Calculated properties

Formula & Space group & Theory & Real permittivity ε′ at 633 nm & Imaginary part of the dielectric constant at a wavelength of 633 nm \\
\hline
monoclinic yttrium scandium sulfide (Y2Sc3S7) & C2/m, monoclinic & r2SCAN & 5.4 & 0.69 \\
SrPtSn2 & Cmcm & r2SCAN & 1.8 & 12 \\